Computed values

rhombohedral ZrSe₂ in R3̄m, +1.5% (0001) biaxial strain by rev-vdW-DF2 -> calculated band gap 0.29 eV; vs experimental value: unstrained ZrSe2 (P-3m1): optical gap = 1.2 eV (nominal composition, actually Se-deficient, optical measurements)
tetragonal ZnGa₂SnAs₄ in I4̄2m, in the CdGa₂SnAs₄ lattice by hybrid DFT (HSE06) -> calculated band gap 0.59 eV
rhombohedral Ca₂NiPt₃ in R3̄m by AM05 -> calculated band gap 0.00 eV
rhombohedral SiGe in R3̄m, (0001)-plane biaxial strain: +1.5%, cell clamped out of plane by hybrid DFT (HSE06) -> calculated band gap 1.03 eV; vs experimental value: Si0.5Ge0.5 (alloy, amorphous): optical gap = 1.45 eV (film, hydrogenated a-Si,Ge:H, about 50 at.% Ge, glow discharge, Tauc plot)
trigonal ZrReSe₃Te in P3m1, at 4 GPa by optB88-vdW -> calculated band gap 0.00 eV
tetragonal Ti₃ZnCo₂ in P4/mmm by hybrid DFT (HSE06) -> calculated band gap 0.00 eV
monoclinic MgP₄ in P2₁/c by hybrid DFT (HSE06) -> calculated band gap 1.22 eV
orthorhombic NaBiHf₂O₆ in Imm2, -1% uniaxial strain parallel to [001] by vdW-DF3-opt1 -> calculated band gap 2.90 eV
Ni4Mg2In5Sn in P-42m by hybrid DFT (HSE06) -> calculated band gap 0.00 eV
orthorhombic Sc₃As₂S in Immm, (100)-plane biaxial strain: -3%, cell clamped out of plane by DFT-LDA -> calculated band gap 0.00 eV
hexagonal SnGe in P6̄m2, -1.5% uniaxial strain parallel to [0001] by r2SCAN+SOC -> calculated band gap 0.00 eV
orthorhombic B₃P₂Sb in Imm2 by HSE03 -> calculated band gap 1.01 eV
Cd2ZnS3 in P63mc by DFT (PBEsol) -> calculated band gap 1.21 eV
monoclinic La₂Pd₄PtAu₃Ag₂ in Pm by hybrid DFT (HSE06) -> calculated band gap 0.00 eV
cubic ScHfCo₄ in F4̄3m by hybrid DFT (HSE06) -> calculated band gap 0.00 eV
monoclinic GaHBr in C2/m by hybrid DFT (HSE06) -> calculated band gap 2.86 eV